polar orthorhombic (Pca21) Hf0.25Zr0.75O2 with La on 6.25% of the cation sites and compensating vacancies on 1.56% of the O sites, stress-free, one quasi-random Zr23Hf7La2O63 cell, uniform polarization reversal with the polar and spacer layers swapping roles by r2SCAN meta-GGA (remark: the same calculation in r2SCAN+rVV10 missed its lab check; real films switch at far lower fields) => forward-switching intrinsic Ec, from the steepest gradient of the energy–polarization path 8.9 MV/cm, intrinsic coercive field from the maximum slope of the switching path, backward 4.2 MV/cm